Calculated properties

We ran rev-vdW-DF2 on the band of the O-H stretch of OH bonded to Hf (the higher in wavenumber of 2 such; one mode per cell) at the reacting site before the step O-HfCl(OH)2* + H2O → O-Hf(OH)3* + HCl (earlier: HfCl4 binds at O-H and loses Cl as HCl, then H2O replaces the grafted group's Cl with OH, releasing HCl (twice)) on α-cristobalite SiO2(101) surface with 4.9 single silanol groups per nm² (supercell cross-section 1.6 nm²) (remark: such values missed their lab check in r2SCAN+rVV10) and found that its harmonic frequency ω is 3729 cm^-1.